First-principles data

We ran GGA-PBE on SnSi5C2Ge4 (Cm) and found that its shortest distance from C to its first shell of neighbours is 1.914 Å and its longest distance from C to its first shell of neighbours is 2.254 Å.

We ran GGA-PBE on Sn2Si3C5 (Cm, No. 8) and found that its shortest distance from C to its first shell of neighbours is 1.875 Å and its longest distance from C to its first shell of neighbours is 2.200 Å.

When MoSi3C4 (Cm) is calculated with GGA-PBE, the shortest distance from C to its first shell of neighbours is 1.858 Å and the longest distance from C to its first shell of neighbours is 2.123 Å.

When the cadmium carbide CdC6 (P6/mmm, No. 191) (1.5 GPa) is calculated with GGA-PBE (remark: doubtful: the k-mesh, or the interpolation on it, may be too coarse), the shortest distance from C to its first shell of neighbours is 1.418 Å and the longest distance from C to its first shell of neighbours is 1.425 Å.

We ran r2SCAN meta-GGA on Ti5CN4 (C2/m, No. 12) and found that its shortest distance from C to its first shell of neighbours is 2.096 Å and its longest distance from C to its first shell of neighbours is 2.114 Å.

When Ti4Mo4C5 (Cm) is calculated with GGA-PBE, the shortest distance from C to its first shell of neighbours is 2.076 Å and the longest distance from C to its first shell of neighbours is 2.172 Å.

When the tantalum tungsten carbide Ta3WC4 (C2/m, No. 12) is calculated with GGA-PBE, the shortest distance from C to its first shell of neighbours is 2.204 Å and the longest distance from C to its first shell of neighbours is 2.260 Å.

When GeSi6C (Pm, No. 6) is calculated with GGA-PBEsol, the shortest distance from C to its first shell of neighbours is 1.933 Å and the longest distance from C to its first shell of neighbours is 2.071 Å.

When Zr3Ti3C2N4 (Cm, No. 8) is calculated with r2SCAN meta-GGA, the shortest distance from C to its first shell of neighbours is 2.155 Å and the longest distance from C to its first shell of neighbours is 2.302 Å.

When TaWC2 (C2/m) is calculated with r2SCAN meta-GGA, the shortest distance from C to its first shell of neighbours is 2.132 Å and the longest distance from C to its first shell of neighbours is 2.278 Å.